When Sn7InAu2 [P1] is calculated with DFT (PBEsol), the transverse acoustic velocity v_T in polycrystalline form is 1.410 km/s and the Debye temperature from elastic constants is 162.4 K.
When PtRbCsH2 [R3m] is calculated with DFT-LDA, the electron effective mass m* is 0.66 m0.
We ran r2SCAN+rVV10 on Sn2O3 [R-3] and found that its lattice parameter a is 5.314 Å, its cell parameter along the c axis is 20.60 Å, its ρ_calc is 5.644 g cm⁻³, its mean distance to the closest neighbouring atom is 2.079 Å and its mean Sn–neighbor distance (3 nearest neighbors) is 2.103 Å.
When Ga2NiFe5 [I4/mmm] (-2% biaxial strain in the (100) plane) is calculated with PBEsol+DMFT, the largest lasting magnetic moment of any d shell in the paramagnetic regime is 1.803 μB and the largest instantaneous d-shell moment m_inst is 2.330 μB.
When ordered Mg0.2Hg0.8Se0.4Te0.6 [R3m] is calculated with DFT-LDA, the cell volume per atom is 31 Å3/atom.
When B4P2AsSb [Pmm2] (at 20 GPa) is calculated with LMBJ, the calculated E_g (direct) is 1.140 eV.
When Al4CdP4Se [R3m] is calculated with r2SCAN+D3(BJ)-ATM, the hole effective mass m_h* harmonically averaged over directions is 0.477 m0.
We ran r2SCAN meta-GGA on BiAg2NaBr6 [R3] and found that its static relative permittivity is 12.